DFT results

SrPd3H (space group Pm-3m) by r2SCAN -> calculated density 8.95 g/cm3, decomposition energy ΔE_d (compound minus competing phases) 91 meV atom⁻¹, cohesive energy (E_coh) 3.69 eV atom⁻¹, D(E_F) 0.22 per eV per atom
orthorhombic PbCN2 (space group Pnma) by r2SCAN+rVV10 -> calculated density 6.61 g/cm3, decomposition energy ΔE_d (compound minus competing phases) 53 meV atom⁻¹, cohesive energy (E_coh) 5.07 eV atom⁻¹; vs experiment: density = 6.6 g/cm³ (293 K)
tetragonal Li19Nb3Rh2Te5 (space group P4mm) by r2SCAN -> calculated density 3.47 g/cm3, decomposition energy ΔE_d (compound minus competing phases) 26 meV atom⁻¹, cohesive energy (E_coh) 3.13 eV atom⁻¹, D(E_F) 0.26 per eV per atom
MoAl3B8 (space group Cmmm) by r2SCAN -> calculated density 4.29 g/cm3, decomposition energy ΔE_d (compound minus competing phases) 38 meV atom⁻¹, D(E_F) 0.12 per eV per atom
tetragonal LaLuBiO2 (space group P4/mmm) by r2SCAN+rVV10 -> calculated density 8.81 g/cm3, decomposition energy ΔE_d (compound minus competing phases) 60 meV atom⁻¹, cohesive energy (E_coh) 6.31 eV atom⁻¹, D(E_F) 0.13 per eV per atom
tetragonal Mg7Mo5Rh8 (space group P4/mmm) by r2SCAN -> calculated density 8.15 g/cm3, decomposition energy ΔE_d (compound minus competing phases) 58 meV atom⁻¹, cohesive energy (E_coh) 4.51 eV atom⁻¹, D(E_F) 0.53 per eV per atom
triclinic Y5RuGa (space group P-1) by r2SCAN -> calculated density 5.33 g/cm3, decomposition energy ΔE_d (compound minus competing phases) 27 meV atom⁻¹, cohesive energy (E_coh) 4.62 eV atom⁻¹, D(E_F) 0.84 per eV per atom
monoclinic Li4Zn3O5 (space group C2) by r2SCAN -> calculated density 4.20 g/cm3, decomposition energy ΔE_d (compound minus competing phases) 38 meV atom⁻¹, cohesive energy (E_coh) 3.86 eV atom⁻¹
monoclinic LiAlF4 (space group C2/c) by r2SCAN -> calculated density 2.72 g/cm3, decomposition energy ΔE_d (compound minus competing phases) 80 meV atom⁻¹, cohesive energy (E_coh) 5.02 eV atom⁻¹
cubic MgPtGe (space group F-43m) by PBE -> calculated density 8.53 g/cm3, decomposition energy ΔE_d (compound minus competing phases) 40 meV atom⁻¹, cohesive energy (E_coh) 4.17 eV atom⁻¹, D(E_F) 0.46 per eV per atom
rhombohedral RbTaF6 (space group R-3) by r2SCAN -> calculated density 4.85 g/cm3
tetragonal Li5Ir2 (space group P4/mbm) by r2SCAN+rVV10 -> calculated density 6.75 g/cm3, decomposition energy ΔE_d (compound minus competing phases) 47 meV atom⁻¹, cohesive energy (E_coh) 3.46 eV atom⁻¹, D(E_F) 0.26 per eV per atom
CsPHF5 (space group P1) by r2SCAN -> calculated density 3.41 g/cm3, decomposition energy ΔE_d (compound minus competing phases) 7 meV atom⁻¹, cohesive energy (E_coh) 3.93 eV atom⁻¹
NaTl-type LiCd by r2SCAN -> calculated density 5.34 g/cm3, decomposition energy ΔE_d (compound minus competing phases) -16 meV atom⁻¹, cohesive energy (E_coh) 1.59 eV atom⁻¹, D(E_F) 0.31 per eV per atom
Li6NCl3 (space group Fm-3m) by r2SCAN+D4 -> calculated density 1.72 g/cm3, decomposition energy ΔE_d (compound minus competing phases) 94 meV atom⁻¹
rhombohedral Zr3Nb6Ge2C7 (space group R-3m) by r2SCAN -> calculated density 7.41 g/cm3, decomposition energy ΔE_d (compound minus competing phases) 16 meV atom⁻¹, cohesive energy (E_coh) 7.24 eV atom⁻¹, D(E_F) 0.39 per eV per atom
tetragonal Na2Ba2Po2O (space group I4/mmm) by r2SCAN+rVV10 -> calculated density 5.75 g/cm3, decomposition energy ΔE_d (compound minus competing phases) 29 meV atom⁻¹, cohesive energy (E_coh) 3.81 eV atom⁻¹
tetragonal ZnCN2 (space group I-42d) by r2SCAN+D4 -> calculated density 3.40 g/cm3, decomposition energy ΔE_d (compound minus competing phases) -126 meV atom⁻¹
triclinic SnSbSeF3 (space group P1) by r2SCAN -> calculated density 4.80 g/cm3, cohesive energy (E_coh) 3.58 eV atom⁻¹
orthorhombic KBa2Ta3O10 (space group Amm2) by r2SCAN -> calculated density 6.92 g/cm3, decomposition energy ΔE_d (compound minus competing phases) 28 meV atom⁻¹, cohesive energy (E_coh) 6.73 eV atom⁻¹
rhombohedral Rb6TlPb8 (space group R-3) by r2SCAN -> calculated density 5.69 g/cm3, decomposition energy ΔE_d (compound minus competing phases) 46 meV atom⁻¹, cohesive energy (E_coh) 2.21 eV atom⁻¹, D(E_F) 0.12 per eV per atom
orthorhombic AlZrF7 (space group Cmme) by r2SCAN -> calculated density 4.07 g/cm3, cohesive energy (E_coh) 5.64 eV atom⁻¹
Ca2Mn2AuP3 (space group P3m1) by r2SCAN+rVV10 -> calculated density 5.00 g/cm3, cohesive energy (E_coh) 4.19 eV atom⁻¹, D(E_F) 0.159 per eV per atom
HoCuAgIn (space group P4/nmm) by r2SCAN -> calculated density 9.78 g/cm3, decomposition energy ΔE_d (compound minus competing phases) 23 meV atom⁻¹, D(E_F) 0.32 per eV per atom
tetragonal Sc3As2S (space group I4/mmm) by r2SCAN -> calculated density 4.47 g/cm3, decomposition energy ΔE_d (compound minus competing phases) 10 meV atom⁻¹, D(E_F) 0.28 per eV per atom
monoclinic Li4TiGeO6 (space group C2/m) by r2SCAN -> calculated density 3.94 g/cm3, decomposition energy ΔE_d (compound minus competing phases) 3 meV atom⁻¹, cohesive energy (E_coh) 5.16 eV atom⁻¹
rhombohedral NaAsF6 (space group R-3) by r2SCAN+rVV10 -> calculated density 3.46 g/cm3, decomposition energy ΔE_d (compound minus competing phases) -187 meV atom⁻¹, cohesive energy (E_coh) 3.81 eV atom⁻¹
hexagonal Sc2TlC (space group P63/mmc) by r2SCAN -> calculated density 6.82 g/cm3, decomposition energy ΔE_d (compound minus competing phases) -3 meV atom⁻¹, cohesive energy (E_coh) 5.08 eV atom⁻¹, D(E_F) 0.24 per eV per atom
Ag2SbTe3 (space group P-3m1) by r2SCAN+rVV10 -> calculated density 7.52 g/cm3, decomposition energy ΔE_d (compound minus competing phases) 29 meV atom⁻¹, cohesive energy (E_coh) 2.84 eV atom⁻¹, D(E_F) 0.54 per eV per atom
KScBrCl2 (space group Cmcm) by r2SCAN+rVV10 -> calculated density 2.89 g/cm3, decomposition energy ΔE_d (compound minus competing phases) 41 meV atom⁻¹, cohesive energy (E_coh) 3.97 eV atom⁻¹, D(E_F) 0.39 per eV per atom
2H-TaS2 by optB86b-vdW -> calculated density 7.09 g/cm3, D(E_F) 0.79 per eV per atom; vs experiment: density = 6.86 g/cm³ (hexagonal)
K2ZrH6 (space group P-62m) by r2SCAN+rVV10 -> calculated density 2.56 g/cm3, decomposition energy ΔE_d (compound minus competing phases) -89 meV atom⁻¹, cohesive energy (E_coh) 2.87 eV atom⁻¹